Within DFT-HSE06, a regular C-C bond site near the 4H-SiC/SiO2 interface (polar (0001)/(000-1) faces, model 4) (1.1 Å into the 4H-SiC from interface 1, the Si face, (0001), of 4H-SiC against SiO2, at a site bonded to 1 C + 3 Si) (remark: one site in one model; the defect moves or rebonds away from this site; this method missed its lab check) is found to have a (+2/0) charge transition level above the VBM of 4H-SiC of 0.10 eV, an ε(+2/0) relative to the conduction band minimum of 4H-SiC, measured downward of 3.04 eV, a Fermi level above the amorphous SiO2 VBM at which charge states +2 and 0 have equal formation energy of 2.61 eV and a (+2/0) charge transition level below the CBM of amorphous SiO2 of 4.86 eV.

Within DFT-r2SCAN, an O vacancy near the interface of Al2O3 on 4H-SiC(0001) (0.5 Å into the amorphous Al2O3 from interface 2, the C face, (000-1), of 4H-SiC against Al2O3, at a site bonded to 1 Al + 1 C) (remark: one site in one model; one charge is only metastable; the same calculation in HSE06 missed its lab check) is found to have a (+1/0) charge transition level above the VBM of 4H-SiC of -0.26 eV.